Calculations on CdSO4 [I-4] with PBEsol yield a ρ of 3.250 g/cc, a mean nearest-neighbour distance of 1.601 angstrom, a lattice parameter a of 5.288 angstrom and a ⟨d⟩ from the Cd site to its 4 NNs of 2.168 angstrom. Measurements on CdSO4 (Pmn21) find a density of 4.69 g/cm³ (293 K).
With PBEsol, we obtain for Br1 Cs1 I2 Sn1 [Imma, No. 74] (Imma ordering) a ρ of 4.477 g/cc, a mean nearest-neighbour distance of 3.221 angstrom, a lattice parameter a of 8.419 angstrom, a b lattice parameter of 12.29 angstrom and a lattice constant c of 8.395 angstrom.
With PBEsol, we obtain for ordered Ba0.5Sr0.5ZrO3 [Fm-3m, No. 225] a ρ of 5.811 g/cc and a mean nearest-neighbour distance of 2.252 angstrom.
With PBE, we obtain for Ge2 O8 Pb1 Si1 [P3, No. 143] a ρ of 3.632 g/cc, a mean nearest-neighbour distance of 1.725 angstrom, a lattice parameter a of 5.313 angstrom, a lattice constant c of 9.509 angstrom and a ⟨d⟩ from the Pb site to its 4 NNs of 2.060 angstrom.